Within DFT (r2SCAN), Ru on the Ti sublattice at the (011) twin in C54 TiSi2 (coverage of 0.88 solute atoms per nm², with c the longest axis and a the shortest) (remark: not checked against measurements; the solute's site lies off the boundary plane) is found to have a segregation energy from the same sort of site in bulk TiSi2 (negative if bound) at the most stable site of 0.09 eV.